Q: What does r²SCAN give for a neutral C interstitial in Cu6BiO8 (Fm-3m) (30-atom cell)?
A: The DOS within ~0.4 eV of E_F is 0.469 states/eV per atom.

Task: estimate the r²SCAN result for a substitutional W impurity at the Ta site in TaNi2Al5 (I4/mmm) (1 in 5).
Answer: DOS within ~0.4 eV of E_F 0.324 states/eV per atom

Task: estimate the rVV10 result for a substitutional I impurity at the Te site (site 1 of 2) in SnTe2 (tin ditelluride) (P63mc) (1 in 16) (remark: doubtful: it relaxed to a cell whose proportions differ from the given one's by over 8%).
Answer: DOS within ~0.4 eV of E_F 0.656 states/eV per atom

Q: What does AM05 give for a substitutional Zr impurity at the Sc site (11-fold site) in Sc4Pt2Zn (R-3m) (1 in 16)?
A: The DOS within ~0.4 eV of E_F is 0.777 states/eV per atom.

Task: estimate the HSEsol result for a neutral Nb-on-W antisite in Nb6WAl (Pm-3) (32-atom cell).
Answer: DOS within ~0.4 eV of E_F 0.667 states/eV per atom

Task: estimate the GGA-PBEsol result for a substitutional Ge impurity at the Sn site in MnCo2Sn (P4/mmm) (25% Ge).
Answer: DOS within ~0.4 eV of E_F 0.543 states/eV per atom, near-E_F spin polarization 33.40 %, total magnetization of the cell 20.01 μB and largest on-site spin moment 3.115 μB

Task: estimate the HISS result for the neutral Xe interstitial in SrLaCu2As2 (P-3m1) (24-atom cell).
Answer: DOS within ~0.4 eV of E_F 0.285 states/eV per atom

Q: What does LDA give for Br substituting for S (site 4 of 7) in Hf3TaS7Se (P3m1) (1 in 28) (remark: doubtful: the average over energy may be far from the value at the Fermi level itself, and can even change the other way)?
A: The DOS within ~0.4 eV of E_F is 0.187 states/eV per atom.

Q: What does optPBE-vdW give for a substitutional W impurity at the Zr site in ScZr3O (R-3m) (1 in 21)?
A: The DOS within ~0.4 eV of E_F is 1.010 states/eV per atom.

Q: What does HSE give for a neutral Sb-on-Ti antisite defect in Sc2Ti2BiSb (I4mm) (30-atom cell)?
A: The DOS within ~0.4 eV of E_F is 0.720 states/eV per atom.

Task: estimate the r²SCAN result for a neutral Mo-on-Hf antisite defect in HfMoFe4 (F-43m) (24-atom cell).
Answer: DOS within ~0.4 eV of E_F 0.730 states/eV per atom, near-E_F spin polarization 25.37 %, total magnetization of the cell 39.77 μB and largest on-site spin moment 2.642 μB

Q: What does r²SCAN+SOC give for a neutral La vacancy in La2AgAu3Sn4 (P-4m2) (30-atom cell)?
A: The DOS within ~0.4 eV of E_F is 0.386 states/eV per atom.

Task: estimate the HSE12s result for a neutral Cu vacancy in Ag7Cu (Cmmm) (32-atom cell).
Answer: DOS within ~0.4 eV of E_F 0.220 states/eV per atom

Q: What does optPBE-vdW give for Cu4Al7NiO16 (Cmm2) (close pair)?
A: The DOS within ~0.4 eV of E_F is 0.443 states/eV per atom, the near-E_F spin polarization is -63.81 %, the total magnetization of the cell is 5.994 μB and the largest on-site spin moment is 0.602 μB.

Task: estimate the LDA result for a substitutional Zr impurity at the Ni site (14-fold site) in Ni2Ge (dinickel germanide) (P63/mmc) (1 in 24).
Answer: DOS within ~0.4 eV of E_F 0.578 states/eV per atom

Task: estimate the r²SCAN result for a neutral Ti vacancy (6-fold site) in Ti10PtSb5 (I422) (32-atom cell).
Answer: DOS within ~0.4 eV of E_F 0.900 states/eV per atom